Calculated properties

At the r2SCAN with HSE06 band edges level, the vanadium self-interstitial in V2O3(SeO4)2 (space group #15) (in equilibrium with the phases into which the crystal would decompose) shows a defect formation energy at the valence band maximum (q = +3) of -2.41 eV, a defect formation energy at the valence band maximum (q = +2) of -0.33 eV, a defect formation energy at the valence band maximum (q = +1) of 0.96 eV, a defect formation energy at the valence band maximum (q = 0) of 3.61 eV and a defect formation energy at the valence band maximum (q = -1) of 6.94 eV.

According to r2SCAN with HSE06 band edges, oxygen-site nitrogen (N_O) in monoclinic zinc tungstate (site 4g at 0.24 0.12 0.6, in the growth that favours it most) (remark: further charges may be stable) has a defect formation energy at the valence band maximum (q = +3) of -1.78 eV, a defect formation energy at the valence band maximum (q = +2) of -0.67 eV, a defect formation energy at the valence band maximum (q = +1) of 1.08 eV, a defect formation energy at the valence band maximum (q = 0) of 2.73 eV and a defect formation energy at the valence band maximum (q = -1) of 4.43 eV.